Simulation summary

ordered InGaTe2.5S0.5 (space group Cm) by r²SCAN+D3(BJ) => cell volume per atom 30.6 Å³ per atom
SnPtS2Se2, ultrathin sheet by HSE06 (remark: doubtful) => electron affinity χ 4.31 eV
ordered Sn0.0625Si0.9375 (space group Pmm2), arsenic substitutional on silicon (AsSi) (site 2 of 11), 1 in 30 by HSE06 => calculated largest gap near EF 0.538 eV, calculated gap between the highest occupied and lowest unoccupied levels 0.000 eV
ordered In0.5Ga1.5NAs (space group Pm), neutral vacancy on the gallium sublattice (VGa) (site 1 of 3), 32-atom cell by HSE06 => density of states within about 0.4 eV of the Fermi energy 0.098 states/eV per atom
VPt8 (space group I4/mmm), (110)-oriented surface, 5.9 Å film by r²SCAN => electron work function 5.50 eV
TiWMo2Si8 (space group P4/mmm), Ag substituting for Mo, 1 in 8 by HSE06 => density of states within about 0.4 eV of the Fermi energy 0.191 states/eV per atom
CePd2Al2In6 (space group C2/m) by r²SCAN => cell volume per atom 21.8 Å³ per atom
scheelite-type BaWO4 by DD-r²SCANH => calculated largest gap near EF 7.887 eV, calculated gap between the highest occupied and lowest unoccupied levels 7.887 eV
CrAs2 (space group Pnn2), neutral chromium antisite on the arsenic site (CrAs), 36-atom cell by PBEsol => total spin moment per cell 0.927 Bohr magnetons, highest spin moment of any atom 2.261 Bohr magnetons
Pb3S2Se (space group C2/c), (010) surface, 12.7 Å film by HSE06 => calculated energy gap 1.64 eV
Sr2CaZn3Sn4 (space group P-4m2) by MS-B86bl => density of states within about 0.4 eV of the Fermi energy 0.286 states/eV per atom
scheelite-type CsTcO4 (space group I41/a) by PBEsol => enthalpy of formation -1.78 eV/atom